{"formula": "barium tantalum nitride (BaTaN2)", "sg": "P4/nmm", "case": "(0 0 1) facet", "xc": "PET-MAD, on structures that it relaxed and DFT didn't", "remark": "on (001), N next to Ba, H to Ba and N", "NH3 dissociation barrier from the adsorbed state, with energies and relaxed structures from a machine-learned interatomic potential [eV]": 0.63, "energy of the NH3 dissociation transition state, optimised and evaluated with a machine-learned interatomic potential [eV]": -0.07}